Relaxed structures from a DFT study of In on B's site at the P core of the 30° Shockley partial in BP (F-43m)

They can include metastable forms and reference structures, such as a clean host or a free molecule. Learned potentials proposed many of the starting structures, and made any amorphous part.

The defect in the dipole's cell (B287InP288, charge -2), relaxed in r2SCAN:
576
Lattice="17.1489 -15.7539 0.7958 16.2748 15.7539 -0.6512 0 0 12.8304" pbc="T T T"
P 10.037 7.579 -0.243
B 11.897 8.217 -0.152
B 22.998 8.203 -0.195
P 11.983 2.264 -0.053
P 13.774 4.905 -0.098
P 19.34 4.913 -0.081
B 15.628 5.561 -0.078
B 21.176 5.578 -0.124
P 15.612 7.526 -0.092
P 21.16 7.534 -0.134
B 17.464 8.178 -0.089
P 17.472 10.142 -0.068
P 11.905 10.182 -0.134
B 13.775 10.817 -0.075
B 19.322 10.793 -0.087
P 17.553 2.289 -0.01
B 13.827 2.937 -0.04
B 19.384 2.952 -0.037
P 13.817 12.779 -0.013
P 19.354 12.755 -0.036
B 15.686 13.432 0.011
P 15.801 -0.334 0.09
B 12.097 0.299 0.097
B 17.628 0.324 0.068
B 10.353 -2.33 0.241
B 21.469 -2.276 0.213
P 10.268 -0.366 0.15
P 23.414 -5.539 0.361
B 8.567 -4.963 0.382
B 25.288 -4.86 0.45
P 8.537 -3.016 0.373
P 25.291 -2.857 0.408
P 6.723 -5.609 0.47
B 4.925 -2.358 0.581
B 27.208 -2.251 0.729
P 5.014 -0.384 0.71
B 3.199 0.315 0.772
P 32.951 -0.335 0.925
B 31.138 0.335 0.969
P 3.308 2.3 0.975
B 5.179 2.929 1.028
P 27.361 -0.282 1.089
P 5.295 4.916 1.085
B 27.596 3.023 1.227
P 27.618 4.964 1.256
B 7.168 5.619 1.276
B 9.071 8.222 1.328
P 25.766 2.397 1.411
P 10.968 4.896 1.437
B 23.936 5.613 1.373
P 23.926 7.554 1.379
B 22.144 2.971 1.506
P 16.566 4.906 1.535
P 22.108 4.93 1.466
B 12.83 5.561 1.488
B 18.409 5.563 1.523
P 12.819 7.536 1.468
P 18.39 7.523 1.511
B 14.682 8.183 1.508
B 20.234 8.177 1.483
P 20.236 10.132 1.501
P 14.692 10.152 1.529
B 16.553 10.802 1.546
B 20.408 0.335 1.644
P 14.778 2.283 1.589
P 20.321 2.299 1.567
B 11.089 2.913 1.561
B 16.616 2.943 1.582
P 16.591 12.768 1.602
B 18.447 13.423 1.594
B 16.809 -12.773 1.744
P 13.038 -0.347 1.714
P 18.58 -0.329 1.675
P 24.074 -0.272 1.668
B 14.867 0.318 1.683
P 9.334 2.102 1.723
P 14.957 -13.435 1.751
P 16.861 -10.809 1.802
B 18.722 -10.155 1.819
P 18.742 -8.187 1.845
B 15.035 -7.531 1.841
P 15.021 -5.572 1.832
B 16.866 -4.914 1.821
P 11.283 -2.978 1.846
P 16.825 -2.952 1.777
B 13.113 -2.31 1.79
B 18.668 -2.293 1.774
B 9.362 0.194 1.809
B 13.184 -10.141 1.851
P 13.19 -8.187 1.869
B 20.604 -7.533 1.885
P 20.6 -5.562 1.87
B 11.321 -4.937 1.883
B 22.459 -4.893 1.931
P 22.429 -2.923 1.865
B 24.281 -2.229 1.923
B 9.5 -7.556 1.961
P 9.488 -5.611 1.965
B 7.639 -2.414 2.029
B 25.76 0.538 1.986
P 24.333 -8.169 2.056
P 26.233 -5.543 2.1
B 5.803 -4.977 2.104
P 5.816 -3.034 2.145
B 28.117 -4.916 2.254
P 28.152 -2.945 2.322
B 5.953 0.297 2.323
B 30.053 -2.312 2.395
P 7.67 -0.528 2.365
P 2.263 -0.344 2.363
B 0.441 0.328 2.411
P 30.234 -0.333 2.558
B 28.458 0.338 2.635
P 6.198 2.248 2.623
P 28.507 2.331 2.775
P 8.141 4.864 2.908
B 26.699 5.618 2.879
B 8.158 2.847 3.03
B 24.838 3.118 2.977
P 24.84 5.018 2.971
B 10.011 5.55 3.002
P 10.007 7.54 2.965
B 23.004 8.179 3.014
P 23.058 2.337 3.113
P 13.78 4.904 3.114
P 19.344 4.91 3.126
B 15.631 5.562 3.13
B 21.181 5.571 3.083
P 15.613 7.527 3.116
P 21.162 7.526 3.073
B 11.879 8.191 3.057
B 17.465 8.18 3.119
P 17.472 10.143 3.139
P 11.892 10.169 3.076
B 13.766 10.808 3.136
B 19.323 10.795 3.122
B 23.091 0.358 3.219
P 12.03 2.265 3.185
P 17.559 2.289 3.197
B 13.857 2.937 3.189
B 19.391 2.949 3.169
P 13.806 12.776 3.2
P 19.353 12.76 3.172
B 15.677 13.429 3.223
P 17.699 -13.44 3.343
P 15.815 -0.335 3.293
P 21.305 -0.313 3.282
B 12.117 0.29 3.322
B 17.646 0.324 3.273
B 14.065 -12.763 3.382
B 19.557 -12.78 3.371
P 14.098 -10.803 3.434
P 19.639 -10.814 3.424
B 15.946 -10.149 3.417
P 15.96 -8.187 3.44
B 17.812 -7.532 3.444
P 17.802 -5.568 3.434
B 14.092 -4.922 3.436
P 14.052 -2.961 3.394
P 19.614 -2.948 3.402
B 15.888 -2.299 3.37
B 21.458 -2.275 3.424
P 10.297 -0.416 3.411
B 21.52 -10.169 3.48
P 10.427 -8.198 3.543
P 21.541 -8.187 3.506
B 12.268 -7.538 3.484
P 12.254 -5.585 3.476
B 19.654 -4.912 3.455
B 10.366 -2.365 3.478
B 23.404 -7.505 3.614
P 23.413 -5.53 3.577
B 8.576 -4.997 3.605
P 8.549 -3.06 3.603
P 25.303 -2.868 3.61
P 6.726 -5.628 3.681
B 25.292 -4.863 3.657
B 4.925 -2.341 3.783
B 27.231 -2.263 3.919
P 5.004 -0.351 3.905
B 25.795 0.533 3.873
B 3.194 0.321 3.983
P 27.47 -0.296 4.188
P 32.932 -0.338 4.151
B 31.112 0.333 4.201
P 3.355 2.302 4.154
B 5.262 2.946 4.22
P 5.304 4.917 4.298
B 27.609 3.029 4.403
P 25.789 2.391 4.475
P 27.623 4.966 4.453
B 7.189 5.549 4.459
B 9.068 8.215 4.534
P 10.964 4.889 4.641
B 23.936 5.609 4.608
P 23.928 7.547 4.606
P 9.129 2.219 4.695
B 11.008 2.912 4.718
B 22.141 2.971 4.723
P 16.57 4.906 4.742
P 22.106 4.928 4.683
B 12.828 5.556 4.696
B 18.411 5.563 4.73
P 12.815 7.528 4.675
P 18.39 7.522 4.718
B 14.679 8.179 4.715
B 20.234 8.174 4.689
P 14.69 10.146 4.736
P 20.232 10.127 4.707
P 24.179 -0.266 4.765
P 14.796 2.283 4.803
P 20.32 2.299 4.782
B 16.629 2.943 4.794
B 16.551 10.799 4.752
P 16.588 12.764 4.808
B 18.442 13.423 4.799
P 13.068 -0.351 4.919
P 18.573 -0.329 4.898
B 14.887 0.317 4.889
B 20.393 0.335 4.874
P 14.946 -13.435 4.968
B 16.798 -12.773 4.959
P 16.858 -10.808 5.012
B 18.72 -10.151 5.028
B 15.036 -7.531 5.048
P 15.023 -5.573 5.039
B 16.867 -4.915 5.029
P 16.826 -2.953 4.985
B 13.127 -2.317 4.998
B 18.666 -2.293 4.984
B 9.311 0.261 4.992
B 13.186 -10.14 5.054
P 13.193 -8.189 5.075
P 18.741 -8.185 5.053
B 20.605 -7.531 5.094
P 20.602 -5.558 5.078
B 11.332 -4.957 5.096
B 22.462 -4.882 5.14
P 11.303 -3.002 5.059
P 22.438 -2.911 5.071
B 24.304 -2.221 5.114
P 24.35 -8.207 5.237
B 9.507 -7.578 5.171
P 9.502 -5.645 5.173
P 26.228 -5.546 5.308
B 5.797 -4.984 5.307
B 7.635 -2.45 5.252
P 5.801 -3.04 5.35
B 28.109 -4.916 5.466
P 28.141 -2.939 5.537
B 5.913 0.303 5.536
B 30.034 -2.309 5.609
P 7.63 -0.552 5.6
P 2.256 -0.342 5.565
B 0.447 0.329 5.611
P 30.146 -0.325 5.791
P 6.187 2.261 5.838
B 28.305 0.361 5.872
P 28.457 2.338 5.987
P 8.128 4.867 6.115
B 26.708 5.597 6.088
B 8.128 2.867 6.17
B 24.901 2.962 6.177
P 24.874 4.933 6.175
B 10.006 5.546 6.204
P 10.005 7.536 6.17
B 22.999 8.19 6.219
P 23.083 2.316 6.316
P 13.779 4.905 6.318
P 19.342 4.912 6.334
B 15.631 5.561 6.337
B 21.177 5.574 6.291
P 15.611 7.525 6.323
P 21.16 7.527 6.281
B 11.877 8.187 6.262
B 17.464 8.177 6.326
P 17.469 10.14 6.347
P 11.892 10.163 6.28
B 13.766 10.805 6.339
B 19.318 10.791 6.328
B 23.225 0.362 6.401
P 11.988 2.269 6.358
P 17.565 2.289 6.405
B 13.836 2.94 6.376
B 19.391 2.951 6.379
P 13.808 12.772 6.402
P 19.341 12.755 6.378
B 15.677 13.428 6.425
P 17.717 -13.44 6.538
P 15.815 -0.338 6.505
P 21.377 -0.313 6.471
B 12.141 0.304 6.506
B 17.638 0.323 6.484
B 14.036 -12.769 6.592
B 19.591 -12.778 6.56
P 14.087 -10.805 6.643
P 19.646 -10.812 6.628
B 15.939 -10.149 6.624
P 15.956 -8.186 6.648
P 17.802 -5.566 6.641
B 14.095 -4.927 6.645
P 14.058 -2.967 6.604
P 19.618 -2.942 6.608
B 15.891 -2.302 6.578
B 21.467 -2.272 6.629
P 10.338 -0.374 6.572
B 21.523 -10.169 6.689
P 21.542 -8.191 6.712
B 12.27 -7.551 6.693
B 17.809 -7.53 6.651
P 12.26 -5.6 6.686
B 19.655 -4.908 6.661
B 10.373 -2.355 6.661
P 10.429 -8.215 6.754
B 23.413 -7.534 6.806
P 23.415 -5.543 6.776
B 8.586 -5.032 6.795
P 8.576 -3.115 6.79
P 25.291 -2.858 6.823
P 6.724 -5.628 6.883
B 25.287 -4.861 6.865
B 4.907 -2.347 6.985
B 27.207 -2.252 7.145
P 4.951 -0.349 7.109
B 3.156 0.326 7.189
P 32.937 -0.338 7.337
B 31.129 0.334 7.382
P 3.345 2.304 7.36
B 5.256 2.941 7.435
P 27.361 -0.282 7.504
P 5.301 4.915 7.511
B 27.595 3.022 7.645
P 27.618 4.962 7.674
B 7.185 5.553 7.668
B 9.068 8.213 7.738
P 9.14 2.232 7.82
P 25.765 2.396 7.828
P 10.967 4.897 7.842
B 23.937 5.608 7.789
P 23.928 7.547 7.794
B 11.013 2.925 7.91
B 22.145 2.969 7.923
P 16.569 4.906 7.949
P 22.109 4.928 7.882
B 12.83 5.56 7.901
B 18.411 5.563 7.938
P 12.816 7.531 7.882
P 18.391 7.522 7.926
B 14.679 8.181 7.922
B 20.234 8.175 7.896
P 14.689 10.148 7.944
P 20.234 10.129 7.913
P 14.795 2.284 7.994
P 20.324 2.299 7.984
B 16.628 2.943 7.992
B 16.548 10.799 7.96
P 16.584 12.765 8.015
B 18.436 13.421 8.005
B 16.797 -12.771 8.149
P 7.654 -0.555 8.083
P 13.061 -0.349 8.125
P 18.582 -0.329 8.093
P 24.074 -0.272 8.084
B 9.38 0.274 8.14
B 14.883 0.318 8.095
B 20.41 0.336 8.061
P 14.948 -13.434 8.162
P 16.857 -10.807 8.215
B 18.718 -10.15 8.23
P 15.023 -5.573 8.249
B 16.867 -4.915 8.238
P 16.827 -2.953 8.194
B 13.127 -2.316 8.2
B 18.669 -2.293 8.191
B 13.184 -10.143 8.268
P 13.191 -8.19 8.287
P 18.739 -8.184 8.257
B 15.035 -7.532 8.258
B 20.602 -7.53 8.298
P 20.598 -5.559 8.284
B 11.333 -4.957 8.292
B 22.457 -4.888 8.34
P 11.306 -3.003 8.252
P 22.427 -2.92 8.277
B 24.281 -2.228 8.337
P 24.348 -8.205 8.442
B 9.507 -7.578 8.377
P 9.502 -5.644 8.38
B 7.653 -2.456 8.39
B 25.759 0.538 8.403
P 26.231 -5.548 8.512
B 5.801 -4.983 8.509
P 5.809 -3.039 8.542
B 28.114 -4.921 8.668
P 28.151 -2.948 8.736
B 5.979 0.275 8.699
B 30.051 -2.314 8.81
P 2.235 -0.345 8.774
B 0.422 0.328 8.82
P 30.232 -0.335 8.974
P 6.195 2.239 9.033
B 28.457 0.337 9.052
P 28.507 2.331 9.191
B 8.134 2.862 9.309
P 8.132 4.872 9.316
B 26.699 5.618 9.3
B 24.839 3.118 9.395
P 24.84 5.018 9.389
B 10.009 5.55 9.408
P 10.006 7.541 9.377
B 23.005 8.181 9.426
P 12.024 2.274 9.545
P 23.058 2.337 9.531
P 13.781 4.906 9.522
P 19.344 4.911 9.542
B 15.631 5.562 9.543
B 21.181 5.572 9.498
P 15.613 7.526 9.529
P 21.162 7.527 9.488
B 11.879 8.192 9.471
B 17.464 8.178 9.533
P 11.892 10.169 9.49
B 19.319 10.791 9.533
B 23.091 0.358 9.635
P 17.559 2.289 9.612
B 13.855 2.939 9.565
B 19.391 2.95 9.586
P 17.47 10.14 9.553
B 13.766 10.808 9.551
P 13.807 12.776 9.615
P 19.347 12.751 9.579
B 15.678 13.429 9.639
P 17.691 -13.439 9.734
B 19.545 -12.775 9.746
P 15.815 -0.335 9.712
P 21.306 -0.313 9.699
B 12.115 0.3 9.705
B 17.646 0.325 9.69
B 14.064 -12.763 9.797
P 19.634 -10.809 9.831
B 15.945 -10.148 9.832
P 14.053 -2.961 9.813
P 19.613 -2.947 9.819
B 10.376 -2.365 9.845
B 15.888 -2.299 9.787
B 21.458 -2.275 9.839
P 10.307 -0.411 9.755
P 14.097 -10.803 9.851
B 21.513 -10.161 9.892
P 15.959 -8.186 9.856
P 21.537 -8.183 9.915
B 12.268 -7.538 9.903
B 17.811 -7.531 9.86
P 12.255 -5.586 9.895
P 17.801 -5.568 9.85
B 14.092 -4.922 9.853
B 19.653 -4.911 9.87
P 10.427 -8.198 9.966
B 23.404 -7.507 9.998
P 23.413 -5.531 9.973
B 8.578 -4.998 9.992
P 8.562 -3.062 9.983
P 25.303 -2.868 10.023
P 6.727 -5.626 10.089
B 25.292 -4.862 10.067
B 4.915 -2.362 10.179
B 27.231 -2.263 10.334
P 4.991 -0.391 10.289
B 25.795 0.533 10.29
B 3.182 0.313 10.367
P 3.298 2.303 10.52
P 27.471 -0.296 10.604
P 32.931 -0.337 10.569
B 31.113 0.333 10.617
B 5.161 2.944 10.568
P 5.29 4.922 10.706
P 9.303 2.135 10.811
B 27.611 3.029 10.822
B 7.168 5.619 10.838
P 25.79 2.391 10.892
P 27.623 4.967 10.872
B 9.07 8.226 10.943
P 10.969 4.903 11.048
B 23.935 5.615 11.024
P 23.926 7.556 11.022
B 11.067 2.927 11.09
B 22.14 2.972 11.14
P 22.106 4.931 11.099
B 12.831 5.563 11.107
B 18.409 5.563 11.145
P 12.821 7.536 11.089
P 18.39 7.523 11.133
B 14.683 8.183 11.129
B 20.234 8.178 11.103
P 20.236 10.133 11.12
P 24.18 -0.267 11.181
P 14.779 2.284 11.206
P 20.318 2.3 11.199
B 16.617 2.943 11.204
P 16.566 4.907 11.156
P 14.694 10.15 11.151
B 16.555 10.801 11.167
P 16.596 12.766 11.223
B 18.452 13.423 11.213
P 7.602 -0.514 11.29
P 13.04 -0.346 11.332
P 18.571 -0.329 11.316
B 9.365 0.233 11.315
B 14.869 0.319 11.301
B 20.392 0.335 11.29
P 14.95 -13.436 11.38
B 16.805 -12.773 11.368
P 16.858 -10.809 11.426
B 18.719 -10.153 11.441
B 16.866 -4.914 11.446
P 16.824 -2.952 11.403
B 13.116 -2.31 11.41
B 18.665 -2.293 11.401
B 13.187 -10.139 11.472
P 13.192 -8.186 11.494
P 18.741 -8.185 11.467
B 15.036 -7.53 11.465
B 20.604 -7.529 11.507
P 15.021 -5.571 11.457
P 20.602 -5.558 11.492
B 11.324 -4.939 11.506
B 22.464 -4.888 11.549
P 11.288 -2.982 11.466
P 22.439 -2.914 11.483
B 24.305 -2.222 11.529
P 24.334 -8.167 11.622
B 9.5 -7.557 11.589
P 9.49 -5.613 11.59
B 7.643 -2.404 11.599
P 26.23 -5.539 11.72
B 5.802 -4.973 11.718
P 5.814 -3.028 11.75
B 28.112 -4.91 11.881
B 5.911 0.219 11.92
P 28.143 -2.935 11.952
B 30.038 -2.307 12.025
P 2.275 -0.342 11.978
B 0.459 0.328 12.026
P 30.15 -0.323 12.209
P 5.84 2.144 12.166
B 28.308 0.361 12.288
P 28.463 2.337 12.403
P 8.13 5.161 12.507
B 26.705 5.606 12.503
B 24.901 2.965 12.592
P 24.873 4.937 12.591
B 10.041 5.614 12.615
P 23.083 2.317 12.731
In 8.058 2.779 12.681
B 23.225 0.362 12.816
P 21.377 -0.315 12.886
P 17.716 -13.441 12.953
B 14.044 -12.769 13.008
B 19.583 -12.783 12.973
P 19.642 -10.815 13.042
B 15.942 -10.151 13.041
P 14.046 -2.96 13.02
P 19.618 -2.944 13.024
B 15.882 -2.299 12.994
P 14.09 -10.806 13.059
B 21.515 -10.166 13.1
P 15.958 -8.187 13.064
P 21.54 -8.188 13.125
B 12.265 -7.539 13.11
B 17.812 -7.532 13.068
P 12.249 -5.584 13.102
P 17.803 -5.567 13.057
B 14.088 -4.921 13.06
B 19.656 -4.909 13.077
P 10.423 -8.201 13.17
B 23.409 -7.525 13.22
